Calculated properties

amorphous 3:1:1 indium-gallium-zinc oxide, O atom (bonded to 4 In; 3.13 Å from the defect) at an O vacancy (charge +2; the missing O was bonded to 2 In, 1 Ga and 1 Zn; nearest metals Zn at 2.3 Å, In at 2.5 Å, In at 2.7 Å, Ga at 2.9 Å and In at 3.1 Å)
functional: HSE06 on r2SCAN geometries
remark: such values missed their lab check; a learned potential made the glass
quadrupole coupling C_Q of ¹⁷O: 2.20 MHz

wurtzite AlN, substitutional Ga impurity at the Al site next to a substitutional Li impurity at the Al site, charge -1, spin 1/2, about Cs symmetry, nucleus: N with 3 Al at 1.82 to 1.84 Å and 1 Li at 1.95 Å, 3.36 Å from the atom with the most spin
functional: DFT-HSE06
isotropic ¹⁴N hyperfine coupling a: 1.59 MHz
axial ¹⁴N hyperfine coupling b (A∥ = a + 2b): 1.23 MHz
quadrupole coupling eQVzz/h of ¹⁴N: -0.62 MHz
field-gradient asymmetry η: 0.60
net spin on the atom (in its Voronoi cell): 0.021 electrons
net s spin on the atom (in its PAW sphere): 0.001 electrons

a single W adatom on Au(111) under 1.5% of biaxial compression
functional: transition-state theory on PBEsol with r2SCAN+rVV10's prefactor
remark: not checked against measurements; the adatom is metastable, as it's lower once it enters or rearranges the surface; only a scale, as the barrier is under 3 kT
rate per path of hopping in the easiest direction (25 °C): 2.1e+11 s⁻¹
rate per path of hopping in the easiest direction (100 °C): 3.2e+11 s⁻¹
rate per path of hopping in the easiest direction (250 °C): 5.2e+11 s⁻¹
rate per path of hopping in the easiest direction (400 °C): 6.7e+11 s⁻¹

diamond(100)-(2×1), with one H on each dimer atom, after replacing 4.0 H per nm² by Br, 1.01 nm² surface cell
functional: RPBE//r2SCAN+rVV10
remark: r2SCAN+rVV10 missed its lab check on level shifts
shift of the vacuum level from the unmodified surface (against the potential deep in the slab): 1.44 eV

α-cristobalite SiO₂(101) slab bearing 4.9 single silanols (≡Si-OH) per square nanometer of surface, band of the bend of OH bonded to Hf and Ta (mixed with the Hf-O stretch of O bonded to Hf and Ta; the lower in wavenumber of 2 such; one mode per cell) at the reacting site after the step Ta-O-H* + HfCl4 → Ta-O-HfCl3* + HCl (earlier: TaCl5 binds at O-H and loses Cl as HCl, then H2O replaces the grafted group's Cl with OH, releasing HCl (four times)), cell area 1.6 nm²
functional: DFT-PBEsol
remark: such values missed their lab check in r2SCAN+rVV10; the product may have lower forms
harmonic wavenumber: 534 cm-1

reaction HI* → H* + I* on Ru(0001) precovered with 1.3 dmbd per nm², 1.59 nm² cell, dmbd: 2,3-dimethylbutadiene
functional: rev-vdW-DF2
remark: not checked against measurements
reaction energy (each species adsorbed separately): -2.34 eV

bixbyite In₂O₃ [Ia-3], substitutional C impurity at the O site next to a substitutional Mo impurity at the In site, q = +1, 6-fold coordinated In site, host In–O bond lengths 2.13–2.23 Å
functional: DFT-r2SCAN
remark: such values missed their lab check
initial-state O 1s binding-energy shift from the perfect crystal (mean over 2 atoms 3.6 Å from the defect's centre): 0.29 eV
initial-state O 1s binding-energy shift from the perfect crystal (mean over 2 atoms 3.7 Å from the defect's centre): 0.31 eV
initial-state O 1s binding-energy shift from the perfect crystal (one atom 3.8 Å from the defect's centre): 0.19 eV
initial-state O 1s binding-energy shift from the perfect crystal (one atom 4.8 Å from the defect's centre): 0.46 eV

amorphous In-Ga-O with In:Ga = 3:1, Ga atom (neighbours O at 1.78, 1.83 and 1.87 Å; nearest metal Ga at 3.00 Å; 1.4 Å from the defect) with the most spin in its sphere at an O vacancy with one H 3.9 Å away (charge 0; as H on metal; the missing O was bonded to 1 In and 2 Ga; the metals nearest to the vacant site are Ga at 1.4 Å, In at 2.2 Å, In at 2.5 Å, In at 2.6 Å and In at 3.6 Å)
functional: LAK on r2SCAN geometries
remark: a learned potential made the glass; this form is never the stable one in HSE06
net s spin on the atom (in its PAW sphere): 0.062 electrons
net p spin on the atom (in its PAW sphere): 0.097 electrons
net d spin on the atom (in its PAW sphere): 0.011 electrons

amorphous 1:3:6 indium-gallium-zinc oxide, Zn atom (bonded to 4 O; 3.83 Å from the defect) at an O vacancy holding one H (charge +1; as H on metal; the missing O was bonded to 2 Ga and 1 Zn; nearest metals Ga at 1.8 Å, Ga at 1.8 Å, Zn at 2.6 Å, Zn at 3.2 Å and Ga at 3.4 Å)
functional: DFT-r2SCAN
remark: such values missed their lab check; a learned potential made the glass
quadrupole coupling C_Q of ⁶⁷Zn: 12.0 MHz
field-gradient asymmetry η: 0.89

HfO2 [Pca21], C on O's site next to Ti on Hf's site, charge +1, spin 1/2, on the O site with 3 Hf at a mean 2.10 Å, about C1 symmetry, nucleus: O with 3 Hf at 2.12 to 2.22 Å and 1 Ti at 2.19 Å, 2.91 Å from the atom with the most spin
functional: r2SCAN on HSE06 geometries
remark: this charge is never the stable one; the electron may be partly the host's own; in a test radical the isotropic part was over 25% off the all-electron value
isotropic ¹⁷O hyperfine coupling a: -8.93 MHz
axial ¹⁷O hyperfine coupling b (A∥ = a + 2b): -2.40 MHz

amorphous In-Ga-O with In:Ga = 2:1, O atom (bonded to 4 In; 2.38 Å from the defect) at an O vacancy (charge +2; the missing O was bonded to 4 In; nearest metals In at 2.2 Å, In at 2.3 Å, In at 2.3 Å, In at 2.5 Å and In at 3.6 Å)
functional: DFT-r2SCAN
remark: not checked against measurements; a learned potential made the glass; without the cell's charged background, about 0.2 eV higher per unit of positive charge; with the core hole its sign may differ
initial-state O 1s binding-energy shift (relative to its element's mean in the defect-free film): 0.58 eV
initial-state O 1s binding-energy shift (relative to the same atom without the defect): 0.46 eV

HfZrO4 [Pc], Al on Zr's site next to Ga on Hf's site, polar orthorhombic phase, Hf and Zr in alternate (001) planes, charge -1, spin 1/2, about C1 symmetry, nucleus: Zr with 7 O at 2.01 to 2.42 Å, 2.42 Å from the atom with the most spin
functional: r2SCAN on HSE06 geometries
remark: this charge is never the stable one; the isotropic part lacks core polarization; in a test radical the isotropic part was over 25% off the all-electron value
axial ⁹¹Zr hyperfine coupling b (A∥ = a + 2b): 0.29 MHz

GaN(10-10), with one F on each top Ga and one H on each top N, etch step *Ga + *NH + HF(g) + NH3(g) → *Ga-F + *NH-H + NH3(g) (HF splitting its H-F bond over Ga and NH, with NH3 as the proton's relay), 0.99 nm² cell
functional: r2SCAN+rVV10
remark: the product has a lower form
length of the new Ga-F bond in the product: 1.83 Å
length of the new N-H bond in the product: 1.03 Å

hydroxyl-terminated α-Al₂O₃(0001) (15.3 μ-OH/nm²), band of the skeletal bend at C bonded to O and Ru (mixed with the skeletal bend at Ru bonded to six C and O; the 2nd highest in wavenumber of 3 such; 2 modes per cell) at the reacting site after the step Ru(dmbd)(CO)3 → Ru(dmbd)(CO)2* + CO (dmbd = 2,3-dimethylbutadiene), cell area 1.4 nm²
functional: DFT-PBEsol
remark: not checked against measurements; the product may have lower forms; less sure, as it couples to atoms that were held
infrared intensity (per cell, field normal to the surface): 1.6 km/mol

amorphous In-Ga-O with In:Ga = 1:2, O atom (bonded to 1 In and 2 Ga; 3.37 Å from the defect) at interstitial H (charge -1; as a hydroxyl; nearest metals Ga at 2.5 Å, In at 2.6 Å, Ga at 2.8 Å, In at 2.9 Å and Ga at 2.9 Å)
functional: DFT-r2SCAN
remark: not checked against measurements; a learned potential made the glass; metals trap two of the electrons, and in HSE06 such forms are almost never as stable as charge +1; includes a lasting rearrangement of the glass; without the cell's charged background, about 0.2 eV higher per unit of positive charge; with the core hole its sign may differ
initial-state O 1s binding-energy shift (relative to its element's mean in the defect-free film): 0.73 eV
initial-state O 1s binding-energy shift (relative to the same atom without the defect): 0.21 eV

O adatom on Si-precovered (13.7 per nm²), Si-terminated NbSi₂(10-12), surface cell area 1.53 nm²
functional: RPBE//rev-vdW-DF2
remark: the same calculation in rev-vdW-DF2 missed its lab check on clean surfaces; the layer has a lower arrangement that the search missed
formation energy (against H2O(g) and H2(g)): -0.94 eV

gaseous TaOF, name: fluorooxotantalum
functional: binary-encounter-Bethe (BEB) theory on G0W0 levels//ωB97X-D3(BJ)
remark: not checked against measurements; spin-contaminated
total electron-impact ionization cross section at 70 eV: 7.69 Å²
total electron-impact ionization cross section at 100 eV: 7.65 Å²
total electron-impact ionization cross section at 200 eV: 6.38 Å²
total electron-impact ionization cross section at 500 eV: 3.94 Å²
total electron-impact ionization cross section at 1000 eV: 2.44 Å²

amorphous SiO₂ with an orthorhombic Hf₀.₅Zr₀.₅O₂(100) overlayer, O vacancy with 2 La in place of Hf and Zr beside it (charge 0; 0.8 Å into the orthorhombic Hf0.5Zr0.5O2 from the interface; nearest its centre are La at 1.8 Å, O at 1.9 Å and La at 2.1 Å) in a stack
functional: PBEsol on HSE06 geometries
remark: atoms' shifts narrowly missed their lab check; one small model of the interface; the alloy is an ordered stand-in; includes a wider rearrangement of the stack; atoms move off their sites
initial-state O 1s binding-energy shift caused by the defect (one atom 3.0 Å from the defect's centre): -0.58 eV
initial-state Si 2p binding-energy shift caused by the defect (one atom 3.0 Å from the defect's centre): 0.46 eV
initial-state O 1s binding-energy shift caused by the defect (one atom 3.2 Å from the defect's centre, the lower in value of 2 sorts there): -0.13 eV
initial-state O 1s binding-energy shift caused by the defect (one atom 3.2 Å from the defect's centre, the higher in value of 2 sorts there): 0.04 eV
initial-state O 1s binding-energy shift caused by the defect (one atom 3.3 Å from the defect's centre): -0.29 eV
initial-state Hf 4f binding-energy shift caused by the defect (one atom 3.4 Å from the defect's centre): -0.07 eV

quartz-type GeO₂, substitutional Al impurity at the Ge site next to a substitutional Al impurity at the Ge site, most favourable atomic arrangement for each defect charge
functional: DFT-HSE06
remark: the supercell may bias an open shell's anisotropy; not checked against measurements
change in formation energy at a hydrostatic volume change of -1.5% (charge -1, Fermi level at the valence band top): 38 meV
change in formation energy at a hydrostatic volume change of +1.5% (charge -1, Fermi level at the valence band top): -42 meV
change in formation energy at -2% biaxial strain in the (001) plane (charge -1, Fermi level at the valence band top): 82 meV
change in formation energy at +2% biaxial strain in the (001) plane (charge -1, Fermi level at the valence band top): -125 meV
change in formation energy at -1% strain under uniaxial stress along [100] in the most favourable orientation (charge -1, Fermi level at the valence band top): 14 meV
change in formation energy at +1% strain under uniaxial stress along [100] in the most favourable orientation (charge -1, Fermi level at the valence band top): -31 meV

amorphous 2:1:3 indium-gallium-zinc oxide, O atom (bonded to 1 In and 2 Zn at 1.94 to 2.07 Å), defect-free quenched configuration #3
functional: HSE06 on r2SCAN geometries
remark: such values missed their lab check; a learned potential made the glass
quadrupole coupling C_Q of ¹⁷O: 3.73 MHz

gas-phase protolysis Ru(EtCp)(dmpd) + HI → Ru(dmpd)I + EtCpH, EtCpH: 1-ethylcyclopentadiene, dmpd: 2,4-dimethylpentadienyl
functional: transition-state theory with Eckart tunneling on PW6B95-D3(BJ)//ωB97X-D3(BJ)
remark: the same calculation in ωB97M-V missed its lab check on rates; a structure keeps a stray imaginary mode; a lower saddle may exist
log10 of the rate constant in cm³ molecule⁻¹ s⁻¹ (100 °C, high-pressure limit): -34.4
log10 of the rate constant in cm³ molecule⁻¹ s⁻¹ (200 °C, high-pressure limit): -30.0
log10 of the rate constant in cm³ molecule⁻¹ s⁻¹ (300 °C, high-pressure limit): -27.1
log10 of the rate constant in cm³ molecule⁻¹ s⁻¹ (400 °C, high-pressure limit): -25.0

zinc-blende Si₀.₅Ge₀.₅ [F-43m], substitutional Ta impurity at the Si site, an ordered alloy, charge 0, spin 1/2, about D2d symmetry, nucleus: Si with 4 Ge at 2.39 to 2.41 Å, 3.97 Å from the atom with the most spin, mean of 8 alike
functional: DD-PBE0 on HSE06 geometries
remark: the isotropic part lacks core polarization
isotropic ²⁹Si hyperfine coupling a: -36.8 MHz
axial ²⁹Si hyperfine coupling b (A∥ = a + 2b): -1.25 MHz

adsorbate-free Cu(111), reaction Me* → CH2* + H* (ligand's decomposition on a metal; following CH4 → Me* + H), 0.88 nm² surface cell
functional: r2SCAN+rVV10
remark: not checked against measurements
reaction energy: 0.80 eV
reaction energy (to the product, at the best site found): 0.73 eV

(111) face of bare silver, ordered monolayer of the phosphonic acid C11H23O3P (R-PO(OH)2 → RPO3H* + ½ H2, R = undec-10-enyl), 2-molecule cell, 3.97 molecules/nm²
functional: r2SCAN+rVV10 on rev-vdW-DF2 geometries
remark: not checked against measurements
reaction energy per molecule (from the uncoated surface and the gas, negative if favourable): -2.22 eV
work function of the uncoated surface: 4.55 eV